* zinc-blende boron nitride, vacant N site, charge state +1: r²SCAN (remark: the vacancy's electrons may be shared out unevenly) B Bader charge averaged over 4 atoms located 1.7 Å from the center of the defect 1.88 e, N Bader charge averaged over 12 atoms located 2.5 Å from the center of the defect -2.21 e